AlPO₄ (I4̄), (100) slab, 5.1 Å thick film by HSE06@PBE → ionization potential 9.81 eV
AlSb (F-43m), (110) surface, 11.0 Å film by HSE06@PBE → ionization potential 5.16 eV [experimental value: ionisation energy = 5.22 eV (single crystal, (110) face, 2e+17 carriers per cm³, 300 K, p-type, photoemission threshold)]
Cd2PI (P3m1), (11-20) surface, 6.5 Å film by HSE06@PBE → ionization potential 5.83 eV
Zn₃S₂Se (P3m1), (112̄0) slab, 7.7 Å thick film by PBE+D3(BJ) → ionization potential 5.89 eV
CdPSe₃ (R3̄), 2D sheet, 1-layer by rev-vdW-DF2 → ionization potential 5.78 eV
ordered InTe₀.₅Se₀.₅ (Cm), 2D sheet, number of layers: 2 by PBE+D3 (remark: doubtful) → ionization potential 5.18 eV
ordered In₀.₅Ga₀.₅As (P3m1), (112̄0) slab, 4.1 Å thick film by DFT-PBEsol → ionization potential 5.43 eV
Si₃N₄, (0001)-oriented slab, ~7 Å thick by DFT-PBE → ionization potential 5.77 eV
HfO2 (P42/nmc), (100) surface, 10.7 Å film by DFT-PBE → ionization potential 5.75 eV
ScAlSe₃ (P3m1), 2D sheet, 1-layer by HSEsol (remark: doubtful) → ionization potential 4.91 eV
In₆Te₂Se₃S (Cm), 2D sheet, number of layers: 2 by PBE+D3(BJ) → ionization potential 5.40 eV
AgCuI₂ (P2₁/m), 2D sheet, 1-layer by PBE+D3(BJ) → ionization potential 5.01 eV